compound, system, method, remark, Bader effective charge of molybdenum in the ground state [e], "net Bader charge of the core-ionized molybdenum atom, core-hole charge included [e]"
bare Mo(110), "surface Mo atom (bonded to 10 Mo, and to 2 C of the adsorbate; 0.1 Å above the adsorbate-free surface's top heavy atom) beside reacted hexafluorobutadiene (split into C4F4 (on Mo) and 2 × F (on Mo)), coverage 0.89 per nm²", r2SCAN on r2SCAN+rVV10 geometries, other products may be lower, 0.30, -0.17